First-principles data

ferroelectric orthorhombic (Pca2_1) HfO2 with 1.56% uncompensated oxygen vacancies (per O site), clamped to the polar phase's (001) plane at 0% biaxial strain, in its own lowest orientation, Hf32O63 cell
functional: r2SCAN+rVV10
effective coordination number of Hf: 6.7
mean bond length of Hf: 2.130 Å
effective coordination number of O: 3.4
mean bond length of O: 2.129 Å

ZnI2* dissociation to ZnI* + I* at the (110) surface of molybdenum
functional: harmonic transition-state theory on optB88-vdW//rev-vdW-DF2
remark: the same calculation in rev-vdW-DF2 missed its lab check on barriers; a bond is so stretched that an adsorbate may be little more than its pieces
log10 of the forward rate constant in s⁻¹ (200 °C): 11.9
log10 of the forward rate constant in s⁻¹ (300 °C): 11.9
log10 of the forward rate constant in s⁻¹ (400 °C): 12.0
log10 of the backward rate constant in s⁻¹ (300 °C, per site at unit coverages): 8.4